Computed values

Crystal & System & Functional & Remark & Binding energy (positive if bound) relative to interstitial F 4.7 Å into the amorphous Si4O5N2 (Fermi level at mid-gap of Si) [eV] & Binding energy (positive if bound) relative to interstitial F 4.7 Å into the amorphous Si4O5N2 (Fermi level at the CBM of Si) [eV] \\
\hline
V_O + F near the Si4O5N2/Si(001) interface & 0.3 Å into the amorphous Si4O5N2 from interface 1 & r²SCAN & one site in one model; not checked against measurements & 0.75 & 0.49 \\